DFT results

With MEAM (force field), we obtain for monoclinic Co₂Fe₃Mn₂ [Cm] (+1.8% shear deformation between [010] and [001]) (remark: doubtful: this method may have relaxed the cell to another structure than the given one) an E(ε) − E(0) of 0.548 meV/atom and a shear stress of 0.831 GPa.

With HSE06, we obtain for rhombohedral AgCs₂Fr₃SbP [R3m] a calculated minimum direct energy gap of 1.551 eV.

Calculations on ZrSnPtSe3Te3 [Cm] with rVV10 yield an average DOS within approximately ±0.4 eV of the Fermi level of 0.300 states/eV per atom.

Calculations on rhombohedral Al₃GaPSb₃ [R3m] with MS2 (remark: doubtful: it includes the strain energy of another functional's geometry) yield a formation energy from the elements of -0.22 eV atom⁻¹.